Calculated properties

Calculations on TiCrSe2 (space group P-31m) with r2SCAN (remark: doubtful: the cell and its end members may not have kept one structure) yield an excess enthalpy over a mechanical mixture of P63/mmc TiSe and P63/mmc CrSe of 2.943 meV atom⁻¹.

Calculations on Ti5CrSe6 (space group P-31m) with PBEsol (remark: doubtful: the cell and its end members may not have kept one structure) yield an excess enthalpy over a mechanical mixture of P63/mmc TiSe and P63/mmc CrSe of 30.19 meV atom⁻¹.